First-principles data

Calculations on a Zn atom (bonded to 3 O; 3.05 Å from the defect) at an O vacancy (charge +2; the missing O was bonded to 1 Ga and 2 Zn; nearest metals Zn at 2.1 Å, Zn at 3.1 Å, Zn at 3.3 Å, Zn at 3.4 Å and In at 3.4 Å) in underdense amorphous InGaZnO₄ of density 5.24 g/cm³ with r2SCAN (remark: such values missed their lab check; a learned potential made the glass; includes a lasting rearrangement of the glass) yield a nuclear quadrupole coupling constant C_Q of ⁶⁷Zn of -50.9 MHz and a quadrupolar asymmetry parameter ηQ of 0.79.
With transition-state theory on optB88-vdW//r²SCAN+rVV10, we obtain for tetrakis(dimethylamido)hafnium adsorbed on a full inhibitor layer of aniline (bound by aniline + OH* → C6H6N* + H2O; 4.2 per nm²), less one molecule per cell, on Cu2O(100) with 5.6 bridging OH per nm² (a model of copper's native oxide) (1.43 nm² cell, gas at 10 Pa) (remark: not checked against measurements; with estimated vibrations) a log10 of the fractional coverage of physisorbed or chemisorbed intact molecules in equilibrium with the gas at 250 °C, not counting reactions of -4.8.
Calculations on the oxidation of the Si–Si bond in the silicon cluster model SiHF₂–SiH₃ by aqueous peracetic acid (3 additional explicit water molecules, 1 M etchant, stepwise oxidation) with PBE0-D3(BJ)/SMD//B3LYP-D4 (remark: this method missed its lab check; the change with temperature is unreliable) yield a log10 of the pseudo-first-order Eyring rate constant per bond in s⁻¹ at 80 °C and 1 mol/L etchant of 5.0.
Calculations on Al(CH₂CHCH₂)I₂* on Al/Ir-terminated IrAl(110) with detailed balance with unit sticking on RPBE//rev-vdW-DF2 (remark: the same calculation in rev-vdW-DF2 missed its lab check on binding energies) yield a log10 k_des(200 °C) in s⁻¹ of -0.4, a log10 k_des(300 °C) in s⁻¹ of 3.1 and a log10 k_des(400 °C) in s⁻¹ of 5.5.
With rev-vdW-DF2, we obtain for gaseous Ti(C13H21)Cl3 (C13H21 has SMILES CCCC[c-]1c(C)c(C)c(C)c1C) (from the crystal with space group Pbca, 8 formula units per primitive cell) a μ of 5.79 D, an average length of the Ti–Cl bonds of 2.237 Å and an average length of the Ti–C bonds of 2.372 Å.
Calculations on a vacuum-separated ZrO₂ (110) slab containing 8 cation planes and constructed from the non-centrosymmetric orthorhombic structure (space group Pca2_1) (c-axis polarization, 3 HF added to each side of the slab, in-plane cell area 37 Å²) with r²SCAN+rVV10 (remark: not checked against measurements) yield a surface stress along the 5.08 Å cell edge (tensile positive) of -0.08 N/m, a surface stress in the in-plane direction orthogonal to the 5.08 Å edge of the surface cell (positive values tensile) of -0.19 N/m and an absolute in-plane shear surface stress parallel to the 5.08 Å cell edge of 0.00 N/m.
With PBE0-D3(BJ), we obtain for the gas-phase reaction [Zn(CF3)2]2 → 2 Zn(CF3)2 (remark: not checked against measurements; the dimer is a loose pair) a Δ_dissH(298 K) of 34.2 kJ/mol and a reaction entropy at 298 K and 1 bar of 152 J/(mol K).
Calculations on the reaction O-H* + Ru(EtCp)2 → O-Ru(EtCp)* + EtCpH (first ligand exchange) on hydroxylated monoclinic HfO₂(1̄11) surface with terminal and bridging OH densities of 2.3 and 2.3 nm⁻², respectively (1.31 nm² supercell) with HSE06-D3(BJ)//r²SCAN+rVV10 (remark: not checked against measurements; the reference surface relaxed to a lower form) yield an E_ads before reaction (negative = bound) of -1.31 eV, an energy change on going from the separated reactants to the separated products of 1.87 eV, an energy change from the separated reactants to the separated products, at the energetically preferred site found of 0.54 eV, a reaction energy excluding product desorption (separated reactants to adsorbed products) of 0.55 eV and a desorption energy of the gaseous product of 1.32 eV.